r2SCAN+D4 run on BiHgLi(1 0 0) surface [#62] finished: surface formation energy = 0.30 J/m^2
r2SCAN+U run on ZnNi2GeO5 [C2/m] finished: largest atomic magnetic moment = 1.69 Bohr magnetons, magnetisation μ0M = 0.00 T, E(lowest non-FM order) − E(FM) = -49 meV per magnetic atom
a learned potential, Reuss's bound at 300 K, on a structure that the potential relaxed and DFT didn't run on KSrGeNbO6 [#216] finished: bulk modulus in the Reuss approximation at 300 K computed with a machine-learned force field = 195.2 GPa
r2SCAN+rVV10 run on Ta2O3 [#148] finished: ρ = 10.10 g cm⁻³, ΔE vs. competing phases = 43 meV/atom, cohesive energy (E_coh) = 7.67 eV per atom